First-principles data

crystal  symmetry  case  functional  remark  result
orthorhombic BaSrMgAs₂  #36  -  r2SCAN+rVV10 and r2SCAN  -  mean longitudinal polar phonon 23 meV
orthorhombic barium cuprate  #63  temperature: 300 K  r2SCAN  -  median speed (heat carriers along the best direction) 3.0 km/s; median lifetime (heat carriers along the best direction) 1.5 ps
BaZn2Si2  I4/mmm  -  r2SCAN  -  thermal expansion at 300 K (a) 18.2 ppm/K; thermal expansion at 300 K (b) 18.2 ppm/K; thermal expansion at 300 K (c) 9.9 ppm/K
hexagonal CaIn₂P₂  #194  -  r2SCAN  -  rms displacement along one axis (P, 0 K) 5.0 pm; rms displacement along one axis (P, 300 K) 9.0 pm; rms displacement along one axis (Ca, 0 K) 5.3 pm; rms displacement along one axis (Ca, 300 K) 10.0 pm; rms displacement along one axis (In, 0 K) 4.0 pm; rms displacement along one axis (In, 300 K) 9.7 pm
orthorhombic PbCuTe₂O₇  #57  -  r2SCAN  has imaginary modes  most imaginary phonon frequency -52 cm-1; highest phonon frequency 797 cm-1; highest longitudinal phonon frequency at gamma 797 cm-1
chalcopyrite zinc tin antimonide  -  temperature: 600 K  r2SCAN+rVV10  -  lattice thermal conductivity 5.2 W/(m K); isotopically pure lattice thermal conductivity 5.3 W/(m K); lattice thermal conductivity in 100 nm grains 2.9 W/(m K); lattice thermal diffusivity 4.0 mm²/s; isochoric heat capacity 1.32 MJ/(m³ K); heat capacity weighted anharmonic linewidth percent of frequency 2.1
Ca2Fe2O7  Imma  -  r2SCAN+U  may be too low, without LO-TO splitting  highest phonon frequency 659 cm-1
orthorhombic sodium yttrium borohydride  #20  -  r2SCAN  -  theoretical least direct gap 6.49 eV
monoclinic SrAgF₄  #12  -  r2SCAN  -  rms displacement along one axis at 0 K (Ag) 0.043 Å; rms displacement along one axis at 0 K (Sr) 0.041 Å; rms displacement along one axis at 0 K (F) 0.067 Å
hexagonal RbSc(SeO₃)₂  #186  -  r2SCAN  -  static permittivity 9.7
trigonal ZnBeSe₂  #156  -  r2SCAN  -  mean on site force constant (Zn) 121 N/m; mean on site force constant (Be) 97 N/m; mean on site force constant (Se) 152 N/m
NaBrO2·3H2O  P-1  -  r2SCAN+rVV10  -  highest phonon frequency 3579 cm-1; highest longitudinal phonon frequency at gamma 3579 cm-1; mean phonon frequency 950 cm-1; Debye temperature of the mean phonon frequency 1822 K; widest phonon gap 1556 cm-1; zero point energy 176.6 meV/atom